DFT results

When Y4InZn (P4/mmm) (on the lattice of Y4AuZn) is calculated with HSE06 hybrid DFT, the electronic DOS in a window of about ±0.2 eV centered on the Fermi energy is 0.806 states/eV per atom.

We ran r2SCAN meta-GGA on BeCuGaS3 (Cm, monoclinic) and found that its calculated lowest direct bandgap is 1.750 eV.